With PBEsol with spin-orbit coupling, we obtain for ML SnSe (structure type: SnS) (ε$_{armchair}$ = +4%, zigzag axis fixed, relaxed from a polar configuration) (remark: not checked against measurements) a calculated band gap of 0.71 eV.